| formula | symmetry | functional | ΔHf [eV atom⁻¹] |
|---|---|---|---|
| NaGdCu6O8 | Pm-3 | r2SCAN | -1.30 |
| Na2CoP2O7 | C2/c, monoclinic | HSE06 | -2.22 |
| RbCaSb | P4/nmm, tetragonal | PBE | -0.81 |
| Th2Re5Si5 | Amm2, orthorhombic | r2SCAN | -0.47 |
| LuCo2PH | Cmcm, orthorhombic | r2SCAN | -0.70 |
| Y2MnFe3S6 | C2/m | r2SCAN | -1.17 |
| U2Sc | P6/mmm, hexagonal | r2SCAN | 0.19 |
| Cs2AgCuBr6 | C2/m, monoclinic | HSEsol | -1.02 |
| CuMgMn3Ti3O12 | P1, triclinic | r2SCAN | -2.58 |
| GaCl | Cmcm | PBE | -0.74 |
| CNSI | P21 | r2SCAN+D4 | 0.44 |
| Pb2SnF6 | C2/m, monoclinic | PBE | -2.32 |